{"formula": "SrLaZn2Ga2", "sg": "P-3m1", "xc": "HSE06 hybrid DFT", "remark": "doubtful: it includes the strain energy of another functional's geometry", "ΔHf [eV per atom]": -0.52}
{"formula": "LiCuZn2", "sg": "P6_3/mmc", "xc": "PET-MAD-S 1.6 (machine-learned potential)", "ΔHf [eV per atom]": -0.08}
{"formula": "Sr2Pd2Mn2Si3Ge", "sg": "C2", "xc": "DFT (PBEsol)", "ΔHf [eV per atom]": -0.55}
{"formula": "YVS4", "sg": "P-1", "xc": "BEEF-vdW", "ΔHf [eV per atom]": -1.35}